Simulation summary

Formula  Case  Theory  Remark  Result
clean TiSi2(001) with the C54 structure  reaction Ru(tmm)(CO)3 → Ru(tmm)(CO)2* + CO* (Ru(tmm)(CO)3 = tricarbonyl(trimethylenemethane)ruthenium) at a full inhibitor layer of trimethoxy(propyl)silane (bound by Si(nPr)(OMe)3 → SiC5H13O2* + CH3O*; 1.3 per nm²), 1.57 nm² supercell, gas pressure 10 Pa  transition-state theory on rev-vdW-DF2//r²SCAN+rVV10  not checked against measurements; from a constrained structure, not a true saddle; the inhibitors move aside, over an unknown barrier; the product can fall back, so it assumes a further step that takes 1 s; the slab has a lower form; the top may be a constrained point on the way into the layer; with estimated vibrations  log10 of the net turnover frequency in s⁻¹ at 150 °C, neglecting competing reactions -1.9; log10 of the net turnover frequency in s⁻¹ at 250 °C, neglecting competing reactions -4.5; log10 of the net turnover frequency in s⁻¹ at 350 °C, neglecting competing reactions -6.2
a-Ta2O5 (4.7 OH/nm²)  reaction O-[C5H13O2Si]* + MoO2Cl2 → O-MoOCl2(O[C5H13O2Si])* at a full inhibitor layer of trimethoxy(propyl)silane (bound by Si(nPr)(OMe)3 + H* → SiC5H13O2* + CH4O; 1.6 per nm²), 1.27 nm² supercell, gas pressure 10 Pa  transition-state theory on optB88-vdW//r²SCAN+rVV10  not checked against measurements; one patch of a glass that a learned potential made; the product can fall back, so it assumes a further step that takes 1 s; the slab has a lower form; with estimated vibrations  log10 of the net turnover frequency in s⁻¹ at 250 °C, neglecting competing reactions -6.8; log10 of the net turnover frequency in s⁻¹ at 400 °C, neglecting competing reactions -8.4; log10 of the net turnover frequency in s⁻¹ at 550 °C, neglecting competing reactions -9.4
bare W(110) slab  reaction [C5H4N]* + Hf(OtBu)4 → OtBu* + [C5H4N]Hf(OtBu)3* (Hf(OtBu)4 = tetrakis(tert-butoxo)hafnium) at a full inhibitor layer of pyridine (bound by pyridine → C5H4N* + ½ H2; 4.7 per nm²), less one molecule per cell,, 1.48 nm² supercell, gas pressure 10 Pa  transition-state theory on r²SCAN+rVV10  not checked against measurements; from a constrained structure, not a true saddle; the final products' energy is unknown; with estimated vibrations  log10 of the net turnover frequency in s⁻¹ at 150 °C, neglecting competing reactions -35.8; log10 of the net turnover frequency in s⁻¹ at 250 °C, neglecting competing reactions -30.3; log10 of the net turnover frequency in s⁻¹ at 350 °C, neglecting competing reactions -26.6
amorphous HfO2 with 6.7 OH per nm²  reaction O-[C4H12NSi]* + Hf(NMe2)4 → O-Hf(NMe2)3* + [C4H12NSi]NMe2 (Hf(NMe2)4 = tetrakis(dimethylamido)hafnium) at a full inhibitor layer of bis(dimethylamino)dimethylsilane (bound by SiMe2(NMe2)2 + H* → SiC4H12N* + C2H7N; 1.7 per nm²), 1.19 nm² cell, gas at 10 Pa  transition-state theory on rev-vdW-DF2//r²SCAN+rVV10  not checked against measurements; a higher saddle may lie on the way; an unconfirmed saddle; one patch of a glass that a learned potential made; other bonds change too; with estimated vibrations  log10 of the net turnover frequency in s⁻¹ at 150 °C, neglecting competing reactions -22.7; log10 of the net turnover frequency in s⁻¹ at 250 °C, neglecting competing reactions -19.9; log10 of the net turnover frequency in s⁻¹ at 350 °C, neglecting competing reactions -17.9
methylated amorphous SiO2 with 2.8 Si-CH3/nm² and 1.4 OH/nm² (model of SiOCH)  reaction O-H* + Ru(chd)(CO)3 → O-Ru(CO)3(chd·H)* (Ru(chd)(CO)3 = tricarbonyl(1,3-cyclohexadiene)ruthenium) at a full inhibitor layer of butylphosphonic acid (bound by BuPO3H2 + OH* → PC4H10O3* + H2O; 0.7 per nm²), 1.45 nm² supercell, gas pressure 10 Pa  transition-state theory on r²SCAN+rVV10  not checked against measurements; a higher saddle may lie on the way; an unconfirmed saddle; one patch of a glass that a learned potential made; the product can fall back, so it assumes a further step that takes 1 s; the slab may have a lower form; with estimated vibrations  log10 of the net turnover frequency in s⁻¹ at 150 °C, neglecting competing reactions -36.5; log10 of the net turnover frequency in s⁻¹ at 250 °C, neglecting competing reactions -32.6; log10 of the net turnover frequency in s⁻¹ at 350 °C, neglecting competing reactions -29.8
NH2/NH-terminated amorphous Si3N4 (4.3 NH2/nm², 4.3 NH/nm²)  reaction RuO4 → RuO4* (in which the surface's Si-N bond parts) at a full inhibitor layer of 2,2,6,6-tetramethyl-3,5-heptanedione (enol) (bound by Hthd + NH2* → C11H19O2* + NH3; 1.7 per nm²), 1.16 nm² supercell, gas pressure 10 Pa  transition-state theory on r²SCAN+rVV10  not checked against measurements; a structure isn't fully relaxed; from a constrained structure, not a true saddle; its edge-sharing tetrahedra may be unusually reactive; its electronic state is in doubt; one patch of a glass that a learned potential made; other bonds change too; the final products' energy is unknown; the slab has a lower form; with estimated vibrations  log10 of the net turnover frequency in s⁻¹ at 150 °C, neglecting competing reactions -35.8; log10 of the net turnover frequency in s⁻¹ at 250 °C, neglecting competing reactions -28.8; log10 of the net turnover frequency in s⁻¹ at 350 °C, neglecting competing reactions -24.0
bare Ru(0001)  reaction [C3H9OSi]* + Hf(NMe2)4 → NMe2* + [C3H9OSi]Hf(NMe2)3* (Hf(NMe2)4 = tetrakis(dimethylamido)hafnium) at a full inhibitor layer of methoxytrimethylsilane (bound by SiMe3(OMe) → SiC4H11O* + ½ H2; 2.5 per nm²), less one molecule per cell,, 1.57 nm² cell, gas at 10 Pa  transition-state theory on optB88-vdW//r²SCAN+rVV10  not checked against measurements; from a constrained structure, not a true saddle; the product can fall back, so it assumes a further step that takes 1 s; with estimated vibrations  log10 of the net turnover frequency in s⁻¹ at 150 °C, neglecting competing reactions -9.8; log10 of the net turnover frequency in s⁻¹ at 250 °C, neglecting competing reactions -11.8; log10 of the net turnover frequency in s⁻¹ at 350 °C, neglecting competing reactions -13.1
bare Mo(110) slab  reaction Mo(NtBu)2(NMe2)2 → Mo(NtBu)(NMe2)2* + NtBu* (Mo(NtBu)2(NMe2)2 = bis(tert-butylimido)bis(dimethylamido)molybdenum) at a full inhibitor layer of acetylacetone (enol) (bound by Hacac → C5H7O2* + ½ H2; 3.3 per nm²), 1.54 nm² supercell, gas pressure 10 Pa  transition-state theory on optB88-vdW//r²SCAN+rVV10  not checked against measurements; from a constrained structure, not a true saddle; its electronic state is in doubt; the final products' energy is unknown; the inhibitors move aside, over an unknown barrier; with estimated vibrations  log10 of the net turnover frequency in s⁻¹ at 150 °C, neglecting competing reactions -72.4; log10 of the net turnover frequency in s⁻¹ at 250 °C, neglecting competing reactions -59.8; log10 of the net turnover frequency in s⁻¹ at 350 °C, neglecting competing reactions -51.2
amorphous MoO3 with an OH density of 4.1 nm⁻², as a model of native Mo oxide  reaction O-H* + Ru(dmpd)2 → O-Ru(dmpd)* + Hdmpd (Ru(dmpd)2 = bis(2,4-dimethylpentadienyl)ruthenium), 1.46 nm² supercell, gas pressure 10 Pa  transition-state theory on HSE06-D3(BJ)//r²SCAN+rVV10  r2SCAN+rVV10 missed its lab check on sticking probabilities; a structure isn't fully relaxed; an upper limit; from a constrained structure, not a true saddle; includes a surface proton's move; its electronic state is in doubt; one patch of a glass that a learned potential made; with estimated vibrations  log10 of the net turnover frequency in s⁻¹ at 150 °C, neglecting competing reactions -10.0; log10 of the net turnover frequency in s⁻¹ at 250 °C, neglecting competing reactions -9.1; log10 of the net turnover frequency in s⁻¹ at 350 °C, neglecting competing reactions -8.4; log10 of the net turnover frequency in s⁻¹ at 450 °C, neglecting competing reactions -7.9
bare Cu(111) slab  reaction C2H5* + H2 → C2H6 + H* at a full inhibitor layer of iodoethane (bound by EtI → C2H5* + I*; 2.7 per nm²), 1.48 nm² supercell, gas pressure 10 Pa  transition-state theory on optB88-vdW//r²SCAN+rVV10  r2SCAN+rVV10 missed its lab check on layers' densities and losses  log10 of the net turnover frequency in s⁻¹ at 150 °C, neglecting competing reactions -5.8; log10 of the net turnover frequency in s⁻¹ at 250 °C, neglecting competing reactions -4.1; log10 of the net turnover frequency in s⁻¹ at 350 °C, neglecting competing reactions -2.9; log10 of the net turnover frequency in s⁻¹ at 450 °C, neglecting competing reactions -2.1
clean TiN(100)  reaction [C2H3O2]* + Ru(dmbd)(CO)3 → [C2H3O2]Ru(dmbd)(CO)2* + CO (Ru(dmbd)(CO)3 = tricarbonyl(2,3-dimethylbutadiene)ruthenium) at a full inhibitor layer of acetic acid (bound by AcOH → C2H3O2* + ½ H2; 5.6 per nm²), 1.78 nm² supercell, gas pressure 10 Pa  transition-state theory on rev-vdW-DF2//r²SCAN+rVV10  not checked against measurements; from a constrained structure, not a true saddle; its electronic state is in doubt; the final products' energy is unknown; with estimated vibrations  log10 of the net turnover frequency in s⁻¹ at 150 °C, neglecting competing reactions -52.6; log10 of the net turnover frequency in s⁻¹ at 250 °C, neglecting competing reactions -43.2; log10 of the net turnover frequency in s⁻¹ at 350 °C, neglecting competing reactions -36.8
a-Al2O3 (7.2 OH/nm²)  reaction [CHO2]* + MoO2Cl2 → Cl* + [CHO2]MoO2Cl* at a full inhibitor layer of HCOOH (bound by HCOOH + OH* → CHO2* + H2O; 4.5 per nm²), less one molecule per cell,, 1.11 nm² supercell, gas pressure 10 Pa  transition-state theory on optB88-vdW//r²SCAN+rVV10  not checked against measurements; one patch of a glass that a learned potential made; other bonds change too; the product can fall back, so it assumes a further step that takes 1 s; the slab has a lower form; with estimated vibrations  log10 of the net turnover frequency in s⁻¹ at 250 °C, neglecting competing reactions -10.0; log10 of the net turnover frequency in s⁻¹ at 400 °C, neglecting competing reactions -10.8; log10 of the net turnover frequency in s⁻¹ at 550 °C, neglecting competing reactions -11.2